{"formula": "α-NbO2", "case": "C at the O position, 16f Wyckoff site, 3 Nb neighbours, mean distance 2.04 Å", "xc": "r2SCAN", "distance from the C atom to its nearest neighbour, Nb (charge 0) [Å]": 1.96, "displacement of the C atom from the lattice site (charge 0) [Å]": 0.18, "distance from the C atom to its nearest neighbour, Nb (charge -1) [Å]": 1.97, "displacement of the C atom from the lattice site (charge -1) [Å]": 0.18, "distance from the C atom to its nearest neighbour, Nb (charge -2) [Å]": 1.93, "displacement of the C atom from the lattice site (charge -2) [Å]": 0.25}